Calculated properties

When BH$_{3}$* → BH$_{2}$* + H* on Mo(321) already carrying 7.2 × 10¹⁴ Br adatoms/cm² (1.11 nm² cell) is calculated with harmonic transition-state theory on optB88-vdW//rev-vdW-DF2 (remark: the same calculation in rev-vdW-DF2 missed its lab check on clean surfaces' barriers), the log10 of the forward rate constant in s⁻¹ (200 °C) is 12.9, the log10 of the forward rate constant in s⁻¹ (300 °C) is 12.9, the log10 of the forward rate constant in s⁻¹ (400 °C) is 13.0 and the log10 of the backward rate constant in s⁻¹ (300 °C, per site at unit coverages) is 8.2.

When a Zn atom (neighbours O at 1.92, 1.96, 1.98 and 2.11 Å; nearest metal Ga at 2.69 Å; 3.39 Å from the defect) at interstitial H (charge +1; as a hydroxyl; nearest metals Ga at 2.5 Å, Zn at 2.6 Å, Ga at 3.2 Å, Zn at 3.3 Å and Ga at 3.3 Å) in amorphous gallium zinc oxide with an atomic Ga:Zn ratio of 2:1 is calculated with HSE06 ΔSCF on r²SCAN geometries (remark: not checked against measurements; a learned potential made the glass; includes a lasting rearrangement of the glass; without the cell's charged background, about 0.2 eV higher per unit of positive charge), the core-level Zn 2p binding-energy shift (relative to its element's mean in the defect-free film) is 0.08 eV.

When the reaction Si-O + H2S → Si-SH + H-O of one molecule with one Si-O bond in organosilicate glass (SiCOH) in porous form (methyl:Si = 2:3, cell formula Si$_{27}$C$_{18}$O$_{45}$H$_{54}$) (at one 1.61 Å bond picked for a low transition state, with the attacked Si bonded to 4 O, and the leaving O to 2 Si at an angle of 146° to the bond) is calculated with PBE0-D3(BJ) on r²SCAN+rVV10 geometries (remark: the same calculation in r2SCAN+rVV10 missed its lab check on reaction energies; the glass is a bond-switching model), the reaction energy (from the free gas and the empty glass, negative if favourable) is 0.59 eV.

When MgCp2 adsorbed on bare anatase TiO2(101) (coverage 0.86 per nm², intact) is calculated with rev-vdW-DF2//r²SCAN+rVV10 (remark: not checked against measurements; partly dissociated, with a bond stretched by over 18%), the adsorption energy (negative if bound) is -1.18 eV.

When As substituting for Te (AsTe) in zinc telluride (charge -1, no free-carrier scattering, 1e20 defects/cm³, 300 K, relaxation-time approximation) is calculated with HSE06 (partly with r²SCAN force constants) + T-matrix and Boltzmann transport (remark: the same calculation in r2SCAN missed its lab check on dopants that give free carriers; the defect's scattering is probably a little low), the phonon frequency (below which 50% of the heat is carried) is 0.94 THz and the phonon mean free path (below which 50% of the heat is carried) is 450 nm.

When an O atom (bonded to 3 Ga; 2.37 Å from the defect) at interstitial H (charge -1; as a hydroxyl; nearest metals Ga at 2.3 Å, Ga at 2.4 Å, Ga at 2.4 Å, Zn at 2.7 Å and Ga at 3.1 Å) in amorphous gallium zinc oxide with an atomic Ga:Zn ratio of 5:1 is calculated with LAK on r²SCAN geometries (remark: such values missed their lab check; a learned potential made the glass; metals trap two of the electrons; includes a lasting rearrangement of the glass), the quadrupole coupling C_Q of ¹⁷O is 5.19 MHz.

We ran r2SCAN on a defect pair of N substituting for O and La substituting for Hf (NO–LaHf) in ordered Hf$_{0.5}$Zr$_{0.5}$O$_{2}$ [Pc] (an ordered alloy, in its lowest form at each charge) (remark: the pair may not be bound; not checked against measurements) and found that its relaxation volume (charge -2, Fermi level at the valence band top) is 18.7 Å³, its relaxation volume (charge -2, Fermi level at the conduction band bottom) is 14.5 Å³, its slope of the formation energy with tensile biaxial strain in the (001) plane (charge -2, Fermi level at the valence band top) is -311 meV/% and its slope of the formation energy with tensile strain under uniaxial stress along [100] (charge -2, Fermi level at the valence band top) is -44 meV/%.

We ran r²SCAN ΔSCF on r²SCAN+rVV10 geometries on an N atom (bonded to C and Ta) of intact adsorbed Ta(NtBu)(NEt2)3 on bare TiSi$_{2}$ (001) substrate (C54 phase) (coverage 0.64 per nm²) (remark: not checked against measurements; the thin slab distorts; the surface is metastable, as it has a lower form; partly dissociated, with a bond stretched by over 18%; at best metastable, as a reacted form is lower; a bond of the surface opens) and found that its core-level N 1s binding-energy shift (relative to N bonded to C and Ta in gaseous Ta(NtBu)(NEt2)3, after adding the adsorbate-free surface's work function) is -0.94 eV, its initial-state part of the N 1s shift (relative to N bonded to C and Ta in gaseous Ta(NtBu)(NEt2)3, after adding the adsorbate-free surface's work function) is 1.04 eV and its final-state (screening) part of the N 1s shift (relative to N bonded to C and Ta in gaseous Ta(NtBu)(NEt2)3, after adding the adsorbate-free surface's work function) is -1.98 eV.

We ran HSE06-D3(BJ)//r²SCAN+rVV10 on the reaction B(CH3)3(g) → B(CH3)2* + CH3* (dissociative adsorption; B(CH3)2 goes to the Ge rest atom and CH3 to the Ge adatom) at an adatom and the nearest rest atom (bare Ge and bare Ge) on clean Ge(111)-2×2 with adatoms (1.66 nm² cell) (remark: r2SCAN+rVV10 missed its lab check on barriers) and found that its activation barrier (from the adsorbed state) is 0.96 eV, its transition-state energy (relative to the separated reactants) is 0.42 eV, its reverse barrier is 1.20 eV and its overall barrier (largest rise from any state to a later one) is 0.96 eV.

We ran r²SCAN+rVV10 on polar orthorhombic (Pca21) Hf$_{0.25}$Zr$_{0.75}$O$_{2}$ with Al on 6.25% of the cation sites and compensating vacancies on 1.56% of the O sites (stress-free, one quasi-random Zr23Hf7Al2O63 cell, uniform polarization reversal through the tetragonal structure) (remark: not checked against measurements) and found that its switching barrier is 38.6 meV per formula unit, its energy of the reversed state relative to the start, with the dopants left in place is 37.8 meV per formula unit and its spontaneous polarization (half the charge switched along c) is 39.3 μC/cm².

When the band of the Si-N stretch of NH2 bonded to Si (mixed with the motion of the slab's own bonds; 7 modes per cell) at the reacting site before the step N-H* + MoF6 → N-MoF5* + HF on β-Si$_{3}$N$_{4}$(0001) with NH$_{2}$ and NH coverages of 6.0 and 6.0 nm⁻² (1.5 nm² cell) is calculated with rev-vdW-DF2 (remark: such values missed their lab check in r2SCAN+rVV10; other bonds also changed, which the equation doesn't show), the harmonic wavenumber (intensity-weighted mean) is 809 cm-1.

When an O atom (bonded to 1 Al at 1.77 Å and 2 In at 2.02 to 2.15 Å; 3.1 Å from the defect's centre; 2.0 Å into the amorphous InGaZnO4 from the interface) at an O vacancy with added S (charge 0; 1.6 Å into the amorphous InGaZnO4 from the interface) in a stack of amorphous InGaZnO$_{4}$ with an amorphous Al$_{2}$O$_{3}$ overlayer is calculated with PBEsol ΔSCF on HSE06 geometries (remark: atoms' shifts narrowly missed their lab check; one small model of the interface), the core-level O 1s binding-energy shift (relative to the same atom without the defect) is 0.28 eV, the initial-state part of the O 1s shift (relative to the same atom without the defect) is 0.24 eV and the final-state (screening) part of the O 1s shift (relative to the same atom without the defect) is 0.04 eV.

We ran r²SCAN on PBEsol geometries on randomly placed interstitial H atoms in Al3Sc [Pm-3m] (2.9 per 100 lattice sites, begun on the site that a DFT search chose) (remark: the interstitials may not be on their most stable site) and found that its change in energy per interstitial (if begun instead on the site that a learned potential chose) is -0.01 eV.

We ran PBEsol on HSE06 geometries on Re substituting for Ga (ReGa) in monoclinic gallium oxide (charge +2, spin 1, on the Ga site with 6 O at a mean 2.00 Å, about C1 symmetry, nucleus: Re with 6 O at 1.88 to 2.05 Å, part of the defect and with the most spin) and found that its net spin on the atom (in its Voronoi cell) is 1.378 electrons.

When an added In atom (bonded to 4 O at 2.01 to 2.09 Å; 0.9 Å into the amorphous Al2O3 from the interface) at In on Al's site (charge 0; 0.9 Å into the amorphous Al2O3 from the interface) in a stack of amorphous InGaZn$_{4}$O$_{7}$ with an amorphous Al$_{2}$O$_{3}$ overlayer is calculated with HSE06 (remark: one small model of the interface), the intrinsic-atomic-orbital (IAO) charge of In (ground state) is 1.27 e.

We ran r²SCAN-D4/SMD//B3LYP-D4 on the aqueous oxidation of the Si-C bond of SiF3-CH2SiH3 (a cluster model of SiC or SiCO) by H2O2 with F⁻ (3 further explicit waters, etchant at 1 mol/L, its parts already together, multistep oxidation) (remark: this method missed its lab check) and found that its Gibbs energy barrier at 25 °C (largest rise from the reactants or any minimum reached first) is 67.1 kJ/mol and its log10 of the Eyring rate per bond in s⁻¹ (25 °C, 1 mol/L of preassociated etchant) is 1.0.